- monoclinic HfO2 [#14], indium–sulfur defect pair (In_Hf–S_O), charge 0, spin 1/2, on the O site with 3 Hf at a mean 2.08 Å, about C1 symmetry, nucleus: Hf with 7 O at 2.07 to 2.24 Å and 1 S at 2.82 Å, 2.82 Å from the atom with the most spin: hybrid DFT (HSE06) (remark: this charge is never the stable one) atomic spin population (Voronoi partitioning) -0.009 electrons, p-orbital spin population in the atom's PAW sphere -0.001 electrons, atomic d spin population ρd (PAW sphere) -0.009 electrons
- C_Si–F complex near the interface between SiO2 and the polar faces of 4H-SiC, 0.8 Å into the 4H-SiC from interface 1, the Si face, (0001), of 4H-SiC against SiO2: hybrid DFT (HSE06) (remark: one site in one model; shallow levels aren't counted) equilibrium defect charge at EF − EV = 0, referenced to the 4H-SiC valence band 1 e, stable charge state at the CBM of 4H-SiC 0.00 e
- the gas-phase protolysis Sn(CH3)Cl3 + HCl → SnCl4 + CH4: transition-state theory with Eckart tunneling on PBE0-D3(BJ)//ωB97X-D3(BJ) (remark: the same calculation in ωB97M-V missed its lab check on rates) decadic logarithm of the reaction rate constant in cm³ per molecule per second at 100 °C in the high-pressure limit -31.8, decadic logarithm of the reaction rate constant in cm³ per molecule per second at 200 °C in the high-pressure limit -28.0, decadic logarithm of the reaction rate constant in cm³ per molecule per second at 300 °C in the high-pressure limit -25.5, decadic logarithm of the reaction rate constant in cm³ per molecule per second at 400 °C in the high-pressure limit -23.6
- Ga-Zn-O in the amorphous phase (Ga:Zn at. ratio 1:1), O atom (bonded to 2 Ga and 2 Zn; 3.02 Å from the defect) at an O vacancy with one H 2.4 Å away (charge -1; as H on metal; the missing O was bonded to 1 Ga and 2 Zn; the metals nearest to the vacant site are Ga at 1.4 Å, Zn at 1.6 Å, Zn at 1.7 Å, Ga at 3.3 Å and Ga at 3.4 Å): LAK on r²SCAN geometries (remark: such values missed their lab check; a learned potential made the glass; metals trap two of the electrons) electric quadrupole coupling constant C_Q of the O-17 nucleus -3.24 MHz
- I* on Si-terminated NbSi2(10-12) with Br preadsorbed at a coverage of 6.5 nm⁻², 1.53 nm² cell: RPBE//rev-vdW-DF2 (remark: the same calculation in rev-vdW-DF2 missed its lab check on clean surfaces; the surface itself rearranges) surface binding energy of the adsorbate, Eb (negative if bound) -1.12 eV, ΔΔE_ads vs. clean surface (positive = weaker binding) 1.13 eV
- amorphous In-Ga oxide (In:Ga = 3:1), O atom (bonded to 3 In; 3.54 Å from the defect) at interstitial H (charge -1; as H on metal; nearest metals In at 2.0 Å, In at 2.1 Å, In at 2.1 Å, In at 2.4 Å and In at 4.0 Å): HSE06 on r²SCAN geometries (remark: such values missed their lab check; a learned potential made the glass; usually not the lowest form at this charge) electric quadrupole coupling constant C_Q of the O-17 nucleus 4.63 MHz
- In-Ga-O in the amorphous phase (In:Ga at. ratio 2:1), 108 O atoms, defect-free, quenched sample 3: DFT (r2SCAN) (remark: not checked against measurements; a learned potential made the glass) mean initial-state O 1s core-level shift (CLS) of the 11 sites with 1 In and 2 Ga nearest neighbours, relative to the mean binding energy of all O sites 0.03 eV
- Ni2Si [#62], vacancy-assisted aluminum migration, on Ni's site, paired with a vacancy of Ni, axes b < a < c: DFT (r2SCAN) (remark: this method missed its lab check) activation energy for diffusion with a frozen-in vacancy concentration 1.19 eV